Calculated properties

When TiSnSe4 in Imma (-0.75% biaxial strain in the (001) plane) is calculated with GGA-PBEsol, the unit-cell edge length a is 6.961 Å, the lattice constant b is 7.623 Å, the cell length c is 10.80 Å, the crystal density is 5.593 g/cc, the nearest-neighbor distance averaged over all atoms is 2.581 Å and the shortest bond length from Sn to its first coordination sphere is 2.697 Å. We ran rev-vdW-DF2 on a freestanding sheet of GeBiSbS₄ and found that its unit-cell edge length a is 3.888 Å, its nearest-neighbor distance averaged over all atoms is 2.678 Å, its geometric thickness (center to center of the outermost atoms) is 10.12 Å, its shortest bond length from S to its first coordination sphere is 2.523 Å and its distance from sulfur to the furthest atom in its first coordination sphere is 3.145 Å. When ordered InTe₀.₅Se₀.₂₅S₀.₂₅ in P3m1 is calculated with PBE+D3(BJ), the unit-cell edge length a is 4.145 Å, the cell length c is 16.99 Å, the crystal density is 5.423 g/cc and the nearest-neighbor distance averaged over all atoms is 2.727 Å. We ran r2SCAN meta-GGA on AuAlTe2 in P-3m1 and found that its unit-cell edge length a is 4.031 Å, its cell length c is 6.977 Å, its crystal density is 8.104 g/cc and its nearest-neighbor distance averaged over all atoms is 2.883 Å.